{"compound": "OsAl", "space_group": "Pm-3m", "system": "Zr migration by the vacancy mechanism, starting from Zr on Os's site and a vacancy of Os, whose lowest pair has Zr moved to Al's site", "method": "PBEsol on r2SCAN geometries", "remark": "not checked against measurements; the host rearranges differently round the pair and the lone vacancy", "vacancy–solute binding energy, positive for attraction [eV]": 0.47}